Q: What does r2SCAN give for Si: silicon with 3 O and 1 H added, in charge state +1, structure bd7bb4?
A: The total energy change from the initial state is -0.46 eV.